First-principles data

GaCoFeZr (F-43m)
functional: DFT-PBEsol
elastic modulus C44: 99.86 GPa
Poisson's ratio from the Hill-averaged bulk and shear moduli: 0.283
polycrystalline longitudinal sound velocity: 6.096 km/s
v_t (polycrystal): 3.352 km/s
Θ_D (elastic): 470.5 K

AgPd₃Nb₂ (P4mm)
functional: LAK
remark: doubtful: it includes the strain energy of another functional's geometry
E_f: 0.0 eV atom⁻¹

cubic Ba2BiTaO6 (Fm-3m), at 10 GPa
functional: HSE06+BSE
refractive index n at 589 nm with electron-hole interaction: 2.379

TiMgCl₆ (P-3)
functional: DFT-r2SCAN
electron effective mass m*: 3.19 m0